Calculated properties

| formula | space group | functional | electron band mass [m₀] |
|---|---|---|---|
| ZnSiN<sub>2</sub> (zinc silicon nitride) | R3m, No. 160 | r2SCAN meta-GGA | 0.25 |